La2PtAu3Zn4 in P-4m2 by r²SCAN => E$_f$ -0.66 eV/atom
Ag$_5$Cu$_2$ in I4/mmm by r²SCAN => E$_f$ 0.04 eV/atom
Ag$_3$Cd$_2$O$_6$Ru in C2/m by r²SCAN => E$_f$ -0.82 eV/atom
CoNi2Ga6 in P-3m1 by r²SCAN => E$_f$ -0.23 eV/atom
RbSbSn in R3m by r²SCAN+rVV10 => E$_f$ -0.43 eV/atom
Na2BiInSe4 in P2/m by r²SCAN+rVV10 => E$_f$ -0.92 eV/atom
Au$_2$Ga$_2$La in I4/mmm by r²SCAN => E$_f$ -0.73 eV/atom
FeHC5O4 in C2/m by r²SCAN => E$_f$ -0.73 eV/atom
RbCa2IO6 in Pnnm by r²SCAN => E$_f$ -1.92 eV/atom
Ca$_2$GaNbO$_6$ in P2$_1$/c by r²SCAN => E$_f$ -2.97 eV/atom
Cr$_3$Mn$_3$O$_{16}$Sb$_2$ in Cm by r²SCAN+U => E$_f$ -1.86 eV/atom
BrCl$_5$Rb$_6$ in C2/m by r²SCAN+rVV10 => E$_f$ -2.23 eV/atom
Ag$_8$In$_2$Mg in C2/m by r²SCAN => E$_f$ -0.07 eV/atom
RbSr2SbCl8 in P2/m by r²SCAN+rVV10 => E$_f$ -2.13 eV/atom
TlHg2UCl6 in Fm-3m by r²SCAN+U => E$_f$ -1.30 eV/atom
Sc3TiC2S2 in P3m1 by r²SCAN => E$_f$ -1.48 eV/atom
AgCrS$_2$ in R3m by r²SCAN => E$_f$ -0.73 eV/atom
MgPt$_6$Zn$_5$ in Immm by r²SCAN => E$_f$ -0.68 eV/atom
Nb$_4$Sn$_3$Ti$_4$ in I4/mmm by r²SCAN => E$_f$ -0.24 eV/atom
Ag2PdBr4 in Cmce by r²SCAN+rVV10 => E$_f$ -0.41 eV/atom
Sc2IrSi3 in Cm by r²SCAN => E$_f$ -0.85 eV/atom
CeLi$_2$NP in I4/mcm by r²SCAN => E$_f$ -1.15 eV/atom
h-BN-type OZn by r²SCAN => E$_f$ -1.58 eV/atom; vs experiment: OZn (P63mc): formation enthalpy = -84.4 kcal/mol (298 K)
Cs$_4$PbS$_3$ in P2$_1$ by r²SCAN+rVV10 => E$_f$ -1.18 eV/atom
CuPtO4 in I41md by r²SCAN => E$_f$ -0.52 eV/atom
C7H4AgNO5 in P21/c by r²SCAN+rVV10 => E$_f$ -0.35 eV/atom
Mg3Ir in P63/mmc by r²SCAN => E$_f$ -0.33 eV/atom
La2ScSb3 in C2/m by r²SCAN+rVV10 => E$_f$ -1.34 eV/atom
AuMn$_4$Pd$_7$ in P$\bar{1}$ by r²SCAN => E$_f$ -0.40 eV/atom
F$_6$FeIn$_2$Na in Fm$\bar{3}$m by r²SCAN+U => E$_f$ -2.39 eV/atom
AgRbTe$_3$U in Cmcm by r²SCAN+rVV10 => E$_f$ -0.95 eV/atom
C$_{11}$H$_{10}$Cl$_2$N$_2$NiO in P$\bar{1}$ by r²SCAN+rVV10 => E$_f$ -0.16 eV/atom